α-CdP$_{2}$; hybrid DFT (HSE06); computed widest DOS gap near the Fermi level E$_{F}$ 2.110 eV; computed HOMO-LUMO gap 2.110 eV; vs measured: CdP2 (phase not stated): band gap 1.93 eV (approximate)
Sn$_{2}$IrRhBa (P4/nmm); SevenNet-0 (machine-learned potential); mean atomic volume 24.2 A^3/atom
W3Ni2N (P4132); SCAN+rVV10; DOS within ~0.4 eV of E$_{F}$ 0.545 states/eV per atom
Ga$_{2}$MgTe$_{4}$ (R$\bar{3}$m), nanosheet, 2 layers; HISS; VBM depth below vacuum 5.14 eV
Lu$_{4}$B$_{3}$C$_{4}$ (P2/m), neutral lutetium monovacancy (5-fold site), 44-atom cell; hybrid DFT (HSE06); DOS within ~0.4 eV of E$_{F}$ 0.175 states/eV per atom
Zr$_{3}$Mg (Pmmn); DFT (r2SCAN); lattice parameter a 5.182 Å; cell parameter along the b axis 6.270 Å; c 5.594 Å; crystal density 5.445 g/cm^3; average nearest-neighbour interatomic distance 3.123 Å; shortest nearest-neighbor distance 3.110 Å
anti-NiAs-type NbN, cadmium at the niobium position, 1 in 18; mBEEF; DOS within ~0.4 eV of E$_{F}$ 0.266 states/eV per atom
AgRbF$_{2}$ (R$\bar{3}$m); hybrid DFT (HSE06); computed smallest direct gap 5.354 eV
Ti6Al2P (P-62m); DFT (r2SCAN); DOS within ~0.4 eV of E$_{F}$ 0.825 states/eV per atom
Mg3Y3CuZnAl (P-6), Lu substituting for Y, 1 in 9; optB86b-vdW; DOS within ~0.4 eV of E$_{F}$ 0.772 states/eV per atom
RbC (Pnma), (010) surface, 4.7 Å film; DFT-PBEsol; E$_{surf}$ 0.16 J/m^2
MnFe2Ni4Ga (Amm2); DFT-PBEsol; DOS within ~0.4 eV of E$_{F}$ 1.011 states/eV per atom; spin polarization near the Fermi level -28.34 %; Voigt–Reuss–Hill shear modulus 70.83 GPa; isotropic Young's modulus in the Voigt–Reuss–Hill (VRH) scheme 187.2 GPa; maximum phonon frequency at Γ (simulation cell) 296.9 cm^-1; largest single-site spin moment (m$_{max}$) 2.931 μB
luzonite (Cu$_{3}$AsS$_{4}$), manganese at the arsenic position, 1 in 5; DFT (r2SCAN); lattice parameter a 5.256 Å; c 10.46 Å; ⟨d⟩ from the doped site to its 4 NNs 2.269 Å; lattice volume change on a per-atom basis -0.311 %
Ti3Mo3Al2 (R32), (10-10) surface, 10.2 Å film; TM; workfunction 4.02 eV
La5NiTe2 (Pbam), (100) surface, 4.0 Å film; DFT (r2SCAN); average nearest-neighbour interatomic distance 2.946 Å; slab thickness between the outermost nuclei 2.887 Å; shortest nearest-neighbor distance 2.704 Å
Ru$_{2}$LaGeP (I4mm); r2SCAN+SOC; computed band gap 0.00 eV